Simulation summary

We ran AM05 on BaMg2LaFe (space group P4/mmm) ((001) in-plane biaxial strain of -1%) and found that its density of states N(E) averaged over approximately EF ± 0.2 eV is 0.889 states/eV per atom.
When CsCl-type CoFe is calculated with DFT (r2SCAN), the density of states N(E) averaged over approximately EF ± 0.2 eV is 0.342 states/eV per atom, the avg. Fermi velocity vF is 6.663 10⁵ m/s, the spin polarization near the Fermi level is -25.04 %, the maximum spin magnetic moment on a single atom is 3.096 Bohr magnetons and the M_orb for the most magnetic atomic species is 0.045 Bohr magnetons. Experiment gives it an ordered moment of 2.8 μB (for Fe, ordered alloy, approximate, neutron diffraction and magnetization).
We ran DFT (LDA) on MoAs2 (space group C2/m) and found that its density of states N(E) averaged over approximately EF ± 0.2 eV is 0.373 states/eV per atom.
When NpAl3 (space group Pm-3m) (+1.5% uniaxial strain along [110]) is calculated with LDA (VWN) (remark: not the ground state), the density of states N(E) averaged over approximately EF ± 0.2 eV is 1.991 states/eV per atom, the avg. Fermi velocity vF is 1.164 10⁵ m/s, the spin polarization near the Fermi level is 74.31 % and the maximum spin magnetic moment on a single atom is 3.338 Bohr magnetons. When unstrained NpAl3 (AuCu3 type, Pm-3m) is measured, the ordered moment is 1.2 μB (for Np, neutron diffraction or Mössbauer).
When Cr3Ge (space group Pm-3n) ((111) in-plane biaxial strain of -4.5%) is calculated with DFT-PBEsol (remark: doubtful: the average over energy may be far from the value at the Fermi level itself, and can even change the other way), the density of states N(E) averaged over approximately EF ± 0.2 eV is 0.722 states/eV per atom.
We ran HSEsol on Ta7In (space group Cmmm) (at 9 GPa) and found that its density of states N(E) averaged over approximately EF ± 0.2 eV is 0.566 states/eV per atom.
When Ti2WPt3 (space group P3m1) is calculated with r2SCAN-L (remark: doubtful: the average over energy may be far from the value at the Fermi level itself, and can even change the other way), the density of states N(E) averaged over approximately EF ± 0.2 eV is 0.839 states/eV per atom.
When AgNi4Sn (space group F-43m) is calculated with DFT-PBEsol, the density of states N(E) averaged over approximately EF ± 0.2 eV is 1.080 states/eV per atom, the Hill shear modulus is 44.12 GPa, the Hill Young's modulus EH is 121.7 GPa, the single-crystal elastic constant C11 is 216.2 GPa, the single-crystal elastic constant C12 is 143.1 GPa and the single-crystal elastic constant C44 is 50.03 GPa.
We ran r2SCAN+SOC on MnOs6Ga (space group P-6m2) and found that its density of states N(E) averaged over approximately EF ± 0.2 eV is 0.984 states/eV per atom.
When PdNi3Au3In3 (space group P3m1) is calculated with vdW-DF-C09 (remark: doubtful: the average over energy may be far from the value at the Fermi level itself, and can even change the other way), the density of states N(E) averaged over approximately EF ± 0.2 eV is 0.535 states/eV per atom.
We ran hybrid DFT (HSE06) on Ti4CrN4 (space group I4/m) and found that its density of states N(E) averaged over approximately EF ± 0.2 eV is 0.353 states/eV per atom, its spin polarization near the Fermi level is -9.46 % and its maximum spin magnetic moment on a single atom is 2.699 Bohr magnetons.
We ran MS2 on Zr4FeCo (space group I422) and found that its density of states N(E) averaged over approximately EF ± 0.2 eV is 0.836 states/eV per atom.
When yuanjiangite (AuSn) is calculated with LDA (VWN), the density of states N(E) averaged over approximately EF ± 0.2 eV is 0.330 states/eV per atom and the avg. Fermi velocity vF is 11.56 10⁵ m/s.
When LiNiC2O6 (space group R-3) is calculated with DFT (r2SCAN), the density of states N(E) averaged over approximately EF ± 0.2 eV is 0.318 states/eV per atom and the spin polarization near the Fermi level is 100 %.
When SmNiSi (space group I41md) is calculated with DFT-PBEsol, the density of states N(E) averaged over approximately EF ± 0.2 eV is 3.688 states/eV per atom, the spin polarization near the Fermi level is 82.15 % and the maximum spin magnetic moment on a single atom is 5.442 Bohr magnetons.
We ran MVS on Cr4PtPdNi2 (space group Cmmm) (at 10 GPa) and found that its density of states N(E) averaged over approximately EF ± 0.2 eV is 1.152 states/eV per atom.
When Pt2CuZn (space group I4/mmm) is calculated with DFT (r2SCAN), the density of states N(E) averaged over approximately EF ± 0.2 eV is 0.328 states/eV per atom, the avg. Fermi velocity vF is 8.571 10⁵ m/s, the Hill shear modulus is 61.62 GPa, the Hill Young's modulus EH is 167.7 GPa, the single-crystal elastic constant C11 is 274.1 GPa and the single-crystal elastic constant C12 is 162.5 GPa.
When Ba2FePbO6 (space group Fm-3m) (at 9 GPa) is calculated with DFT (r2SCAN) (remark: not the ground state), the density of states N(E) averaged over approximately EF ± 0.2 eV is 0.117 states/eV per atom, the spin polarization near the Fermi level is 77.74 % and the maximum spin magnetic moment on a single atom is 3.271 Bohr magnetons.
When W2Ta3Ni (space group Cm) is calculated with DFT (r2SCAN), the density of states N(E) averaged over approximately EF ± 0.2 eV is 0.764 states/eV per atom.
When VMo3 (space group Fm-3m) (at p = 5 GPa) is calculated with optB88-vdW, the density of states N(E) averaged over approximately EF ± 0.2 eV is 0.567 states/eV per atom, the avg. Fermi velocity vF is 6.410 10⁵ m/s, the Hill shear modulus is 107.8 GPa, the Hill Young's modulus EH is 284.8 GPa, the single-crystal elastic constant C11 is 464.1 GPa and the single-crystal elastic constant C12 is 166.1 GPa.
When D022-type Ni3Al is calculated with OFR2, the density of states N(E) averaged over approximately EF ± 0.2 eV is 1.305 states/eV per atom and the avg. Fermi velocity vF is 1.800 10⁵ m/s.
When AuPbBi (space group P3m1) is calculated with DFT-PBEsol, the density of states N(E) averaged over approximately EF ± 0.2 eV is 0.458 states/eV per atom and the avg. Fermi velocity vF is 9.451 10⁵ m/s.
When Sr2ZrPt3Sb4 (space group P-4m2) (+2.4% biaxial strain parallel to (001), zero out-of-plane strain) is calculated with HSE12s+SOC, the density of states N(E) averaged over approximately EF ± 0.2 eV is 0.347 states/eV per atom.
When Ru2CoAl3 (space group P4/mmm) is calculated with r2SCAN-L, the density of states N(E) averaged over approximately EF ± 0.2 eV is 0.665 states/eV per atom.
When RuPt3 (space group P4/nmm) is calculated with hybrid DFT (HSE06), the density of states N(E) averaged over approximately EF ± 0.2 eV is 0.821 states/eV per atom.
We ran hybrid DFT (HSE06) on TaRu7 (space group Fm-3m) and found that its density of states N(E) averaged over approximately EF ± 0.2 eV is 0.626 states/eV per atom.
When TiCu2Al (space group P63/mmc) ((0001) in-plane biaxial strain of +0.75%) is calculated with r2SCAN-L, the density of states N(E) averaged over approximately EF ± 0.2 eV is 0.443 states/eV per atom, the strain energy is 0.456 meV per atom and the mean in-plane stress σ∥ (positive = tensile) is 2.314 GPa.
We ran DFT (r2SCAN) on BaSn2 (space group P6/mmm) and found that its density of states N(E) averaged over approximately EF ± 0.2 eV is 0.505 states/eV per atom, its single-crystal elastic constant C11 is 46.92 GPa, its single-crystal elastic constant C12 is 53.55 GPa, its single-crystal elastic constant C13 is 14.04 GPa, its single-crystal elastic constant C33 is 42.95 GPa and its single-crystal elastic constant C44 is 20.34 GPa.
When Ga5N3P2 (space group R3m) (-1.5% biaxial strain in the (0001) plane) is calculated with DFT (r2SCAN), the density of states N(E) averaged over approximately EF ± 0.2 eV is 0.044 states/eV per atom, the strain energy is 5.864 meV per atom and the mean in-plane stress σ∥ (positive = tensile) is -4.310 GPa.
We ran DFT-PBEsol on Ag4Au5Zn (space group P2/m) (uniaxial ε_[100] = +1%, ε⊥ = 0) and found that its density of states N(E) averaged over approximately EF ± 0.2 eV is 0.284 states/eV per atom, its strain energy is 0.999 meV per atom and its σ (uniaxial, tension positive) is 1.952 GPa.
We ran DFT-PBEsol on ReCoGe (space group P-62m) and found that its density of states N(E) averaged over approximately EF ± 0.2 eV is 0.986 states/eV per atom, its spin polarization near the Fermi level is -17.84 %, its Hill shear modulus is 116.3 GPa, its Hill Young's modulus EH is 304.7 GPa, its single-crystal elastic constant C11 is 426.0 GPa and its single-crystal elastic constant C12 is 200.1 GPa.
We ran r2SCAN+rVV10 on CuGe4Se3Te2 (space group I4mm) (at p = 3 GPa) and found that its density of states N(E) averaged over approximately EF ± 0.2 eV is 0.345 states/eV per atom.